According to r2SCAN, the (11-20) surface plane of V<sub>3</sub>AsTe<sub>3</sub> (space group P6<sub>3</sub>/m) (top layer Te, then Te, VTe and V) has an azimuthally averaged tensile surface stress of 0.3 N/m.

At the r2SCAN level, the (10-1) surface plane of TiNaRbO<sub>3</sub> (space group C2/c) (top layer O, then RbNaTiO) shows a displacement of surface oxygen atoms away from the middle of the slab of 0.08 Å.

At the r2SCAN level, the (100) surface plane of GaPdYb (space group Pnma) (top layer a half layer of Yb, then Ga) shows a work function of 3.34 eV.

According to r2SCAN+rVV10, GdSbBr<sub>6</sub> (space group C2) has a Sb–Br nearest-neighbor distance of 2.81 Å and a Gd–Br nearest-neighbor distance of 2.82 Å.

At the r2SCAN+U level, a statistically disordered mixed crystal of V<sub>0.25</sub>In<sub>1.75</sub>O<sub>3</sub> (space group R-3c) shows a ΔE<sub>mix</sub> of 18.5 meV per atom, an alloy interaction parameter of 0.423 eV per shared site, a ρ<sub>calc</sub> of 7.00 g/cm³ and a unit-cell volume increase over the Vegard value of 0.1 %.

According to r2SCAN with HSE06 band edges, the Pb self-interstitial in aragonite-type lead carbonate (remark: further charges may be stable) has an emission linewidth at room temperature for hole capture by the 0 charge state of 0.53 eV.

At the r2SCAN with HSE06 band edges level, Ce on the Hf site in monoclinic hafnia shows a number of unpaired electrons in the 0 charge state of 0.00 and a number of unpaired electrons in the -1 charge state of 1.

At the r2SCAN with HSE06 band edges level, Sb on Se's site in Na2Se3 (space group Pnma) (site 4c at 0.38 0.25 0.2, in the growth that favours it most) shows a formation energy at the VBM for charge state +1 of 0.88 eV, a formation energy at the VBM for charge state 0 of 1.24 eV and a formation energy at the VBM for charge state -1 of 2.45 eV.

At the HSE06 level, Tb on Ba's site in BaTb2S4 (space group Pnma) (remark: 4f levels left out) shows a (1+/0) CTL above the VBM of 2.55 eV and a (1+/0) CTL below the CBM of 0.03 eV.

At the HSE06 level, the (010) surface plane of NiV<sub>2</sub>O<sub>10</sub>P<sub>2</sub> (space group P2<sub>1</sub>/c) (top layer O, then V, from the bulk band edges) shows an ionization energy of 9.02 eV.

According to r2SCAN+rVV10, ZrSnSe2S2 (space group Pmn21) has a formation energy of -1.03 eV atom⁻¹.

At the r2SCAN level, the (100) surface plane of AlMgSi (space group Pnma) (top layer Mg, then Al) shows a work function of 3.25 eV.

At the r2SCAN+rVV10 level, the (001) surface of Hg2Cd3SeS4 (space group I-4m2) (ending in half a plane of Hg over S, from the bulk band edges) shows an electron affinity χ of 5.18 eV.

At the HSE06 level, F on the Se site in cinnabar-type mercury selenide (space group P3<sub>2</sub>21) shows a (1+/1-) CTL above the VBM of 1.16 eV and a (1+/1-) CTL below the CBM of 0.26 eV.

At the r2SCAN+rVV10 level, TiUSe<sub>4</sub> (space group P2/m) shows a modulus of the U atomic spin moment with SO coupling of 1.68 μB, a modulus of the Ti atomic spin moment with SO coupling of 0.26 μB and a net spin moment with SOC of 1.90 μB per formula unit.

According to r2SCAN, the (001) surface plane of KDyC<sub>2</sub>O<sub>6</sub> (space group C2/c) (top layer O, then O and O) has a displacement of surface oxygen atoms away from the middle of the slab of 0.03 Å.

At the r2SCAN with HSE06 band edges level, Co on Sn's site in SnS2 (space group Fd-3m) (remark: further charges may be stable) shows a number of unpaired electrons in the +2 charge state of 1, a number of unpaired electrons in the 0 charge state of 1 and a number of unpaired electrons in the -1 charge state of 0.00.

According to r2SCAN, the (0001) surface plane of diiron silicide (space group P-3m1) (top layer Si, then Fe and, on the other side, top layer Fe, then Si) has a mean surface excess energy per unit area of 1.96 J/m^2 and an average tensile surface stress (τ<sub>11</sub> + τ<sub>22</sub>)/2 of -1.3 N/m.

At the r2SCAN+rVV10 level, the (21-30) surface plane of wurtzite aluminum antimonide (top layer AlSb, then AlSb) shows an energy of the lowest unoccupied surface state below the CBM of 0.20 eV and an azimuthally averaged tensile surface stress of 0.5 N/m.

At the r2SCAN with HSE06 band edges level, Ca vacancy in CaB2C2 (space group I4/mcm) (in the growth that favours it most) shows a formation energy with the Fermi level at midgap of 3.91 eV.

At the HSE06 level, the (010) surface of MgHg2Se3 (space group Imm2) (ending in HgSe over MgSe, from the bulk band edges) shows an electron affinity χ of 5.37 eV.

At the r2SCAN with HSE06 band edges level, Mg on Sc's site in Sc2S3 (space group C2/m) (site 2d at 0 0.5 0.5, in the growth that favours it most) shows a formation energy at the VBM for charge state +1 of 1.50 eV, a formation energy at the VBM for charge state 0 of 1.40 eV and a formation energy at the VBM for charge state -1 of 1.42 eV.

At the r2SCAN level, the (101) surface of Ta4Fe4Si7 (space group I4/mmm) (ending in Ta2Si2 over 2 Fe) shows a work function of 4.22 eV.

According to HSE06, a Te monovacancy in Zn<sub>2</sub>MoO<sub>7</sub>Te (space group P2<sub>1</sub>) (remark: further charges may be stable) has a (1+/0) CTL above the VBM of 1.78 eV, a (1+/0) CTL below the CBM of 3.02 eV, a (0/2-) CTL above the VBM of 2.88 eV, a (0/2-) CTL below the CBM of 1.92 eV, a (2-/4-) CTL above the VBM of 3.59 eV and a (2-/4-) CTL below the CBM of 1.21 eV.

According to r2SCAN, the (111) surface plane of L12 Pt<sub>3</sub>Fe (space group Pm-3m) (top layer Pt3Fe, then Pt3Fe) has a sphere-integrated magnetisation of the outermost iron atoms of 3.60 μB.

According to r2SCAN, the (10-10) surface of CaScIrO6 (space group P-31c) (ending in Sc (out of ScIrO2) over 2 O, IrO2 (out of ScIrO2) and 2 O) has a surface energy of 0.99 J/m^2.

According to r2SCAN+rVV10 with HSE06 band edges, Sn on the Sb site in Ca<sub>2</sub>Sb<sub>2</sub>S<sub>5</sub> (space group P2<sub>1</sub>/c) (Wyckoff 4e, x = 0.12, y = 0.74, z = 0.57) has a (0/1-) CTL above the VBM of 0.68 eV and a (0/1-) CTL below the CBM of 1.46 eV.

At the r2SCAN with HSE06 band edges level, Sc on the Zr site in cesium hexafluorozirconate (space group P-3m1) (remark: further charges may be stable) shows a zero-phonon energy for electron capture at a centre of charge 0 of 5.69 eV, an E<sub>rel</sub> (e⁻ capture at q = 0) of 2.68 eV, an average phonon energy for electron capture in charge state 0 of 49 meV, a lower-bound Huang-Rhys factor for capture of an electron by the defect with charge 0 of 54.7, a classical activation energy for non-radiative electron capture by a centre of charge 0 of 0.85 eV and a luminescence band maximum for radiative capture of an electron by the defect with charge 0 of 3.02 eV.

According to HSE06, the C–Li complex (C<sub>O</sub>–Li<sub>Ga</sub>) in β-gallium(III) oxide (space group C2/m) (remark: C_O–Li_Ga(-1) has rearranged away from the named sites) has a complex binding energy (positive means attraction) for C<sub>O</sub> (q = +1) + Li<sub>Ga</sub> (q = -2) ⇌ (C<sub>O</sub>–Li<sub>Ga</sub>) (q = -1) of 1.43 eV.

At the r2SCAN+rVV10 with HSE06 band edges level, an As monovacancy in In<sub>3</sub>AsP<sub>2</sub> (space group Cc) (optimal growth conditions for forming the defect) (remark: further charges may be stable) shows a formation energy with the Fermi level at midgap of 2.08 eV.

According to DD-RSH-CAM, Tm on the Ag site in silver indium tungstate (space group P2/c) (remark: further charges may be stable; 4f levels left out) has a (2+/1+) CTL above the VBM of 3.20 eV and a (2+/1+) CTL below the CBM of 1.51 eV.

According to r2SCAN+rVV10, a neutral Bi monovacancy in InBiBa<sub>2</sub>S<sub>5</sub> (space group Cmc2<sub>1</sub>) (Bi-rich) has a formation energy before relaxation of 5.32 eV and a variation of the total magnetic moment of 1 μB.